MACE-MPA-0 (machine-learned potential) gives CdZn4S5 in R3m (+1.2% biaxial strain in the (10-10) plane) an E_strain of 2.165 meV atom⁻¹ and a mean biaxial stress (tension positive) of 1.343 GPa.